First-principles data

At the GLLB-SC level, cubic barium metatitanate (+0.5% uniaxial strain parallel to [110]) shows an average electron effective mass of 0.76 m0. In the lab, unstrained BaTiO3 (P4mm) shows an electron mass of 6.5 m_e.